Computed values

Q: What does r²SCAN give for cleavage through a sheet of Si on Rh sites in the (111) plane of Rh [#225] (Γ_Si = 4.0 nm⁻² (1 per 4 primitive 2D cells), cell charge q = 0, cleaved between atomic planes spaced by 2.19 Å)?
A: The rigid separation energy in the large-separation limit is 4.359 J m⁻².

Task: estimate the r²SCAN result for cleavage through a sheet of interstitial H in the (111) plane of Ge [#227] (H coverage of the plane 14.31 atoms nm⁻² or 2 per primitive 1×1 cell, no net cell charge, cleavage through a 2.46 Å interlayer gap) (remark: the guests by themselves already part the crystal).
Answer: rigid-body separation energy E_sep at a crack opening of 0.25 Å -0.007 J m⁻², rigid-body separation energy E_sep at a crack opening of 0.45 Å -0.007 J m⁻², rigid-body separation energy E_sep at a crack opening of 0.65 Å -0.007 J m⁻², rigid-body separation energy E_sep at a crack opening of 0.9 Å -0.005 J m⁻², rigid-body separation energy E_sep at a crack opening of 1.08 Å -0.004 J m⁻² and rigid-body separation energy E_sep at a crack opening of 1.4 Å -0.003 J m⁻²